Formula; Symmetry; Theory; Result
rhombohedral LaB2C; R-3m; r2SCAN; "La 5d partial density of states at the Fermi level per eV per La atom 0.34; La 4f partial density of states at the Fermi level per eV per La atom 0.12; B 2p partial density of states at the Fermi level per eV per B atom 0.19; C 2p partial density of states at the Fermi level per eV per C atom 0.27"
Mg8In5Sn; I-4; r2SCAN; "In 5s partial density of states at the Fermi level per eV per In atom 0.087; In 5p partial density of states at the Fermi level per eV per In atom 0.58; Sn 5s partial density of states at the Fermi level per eV per Sn atom 0.046; Sn 5p partial density of states at the Fermi level per eV per Sn atom 0.58"
monoclinic Sc4CuGa; Cm; r2SCAN; "Sc 3d partial density of states at the Fermi level per eV per Sc atom 0.57; Cu 3d partial density of states at the Fermi level per eV per Cu atom 0.075; Ga 4s partial density of states at the Fermi level per eV per Ga atom 0.015; Ga 4p partial density of states at the Fermi level per eV per Ga atom 0.25"
AuTeSe; P2/c; r2SCAN+rVV10; "Au 5d partial density of states at the Fermi level per eV per Au atom 0.092; Te 5s partial density of states at the Fermi level per eV per Te atom 0.018; Te 5p partial density of states at the Fermi level per eV per Te atom 0.26; Se 4p partial density of states at the Fermi level per eV per Se atom 0.20"
tetragonal Sc4NiAg3; P4/mmm; r2SCAN; "Sc 3d partial density of states at the Fermi level per eV per Sc atom 0.85; Ni 3d partial density of states at the Fermi level per eV per Ni atom 0.49; Ag 4d partial density of states at the Fermi level per eV per Ag atom 0.070"
NbFe6Al5; Immm; r2SCAN; "Nb 4d partial density of states at the Fermi level per eV per Nb atom 0.39; Fe 3d partial density of states at the Fermi level per eV per Fe atom 0.79; Al 3p partial density of states at the Fermi level per eV per Al atom 0.12"
tetragonal Nd2Ni2Cd; P4/mbm; r2SCAN; "Nd 5d partial density of states at the Fermi level per eV per Nd atom 0.81; Ni 3d partial density of states at the Fermi level per eV per Ni atom 0.40; Cd 4d partial density of states at the Fermi level per eV per Cd atom 0.008"
trigonal AgGaAl; P3m1; r2SCAN; "Ag 4d partial density of states at the Fermi level per eV per Ag atom 0.046; Ga 4s partial density of states at the Fermi level per eV per Ga atom 0.076; Ga 4p partial density of states at the Fermi level per eV per Ga atom 0.24; Al 3p partial density of states at the Fermi level per eV per Al atom 0.21"